Q: What does r²SCAN+rVV10 give for the band of the in-plane vibration of H bonded to three Ir (mixed with the wag of SiH2 bonded to three Ir; the higher in wavenumber of 2 such; one mode per cell) at the reacting site before the step SiH3* → SiH2* + H* (earlier: SiH4 dissociates at its bond to H) on bare Ir(111) (1.0 nm² cell) (remark: one H had left the Si atom beforehand, which the equation doesn't show)?
A: The fraction of the band's vibrational character from the assigned motion is 66 %.